PET-OMat-S+D3(BJ) (machine-learned potential) gives SiSSe (C2/m) (under 3 GPa pressure) a cell volume per atom of 22 A^3/atom.
r2SCAN+SOC gives Zr₂TiVN₄ (P3m1) (same cell size and shape as Zr₂TiNbN₄) a N(E) within ~0.2 eV of EF of 0.547 states/eV per atom.
optB88-vdW gives BeZnSi₂Sb₄ (I-4) an electron band mass of 0.21 m_0.
optB88-vdW predicts that SrAuCuSi2 (I-4m2) (-0.8% uniaxial strain along [001]) has a cell volume per atom of 19 A^3/atom.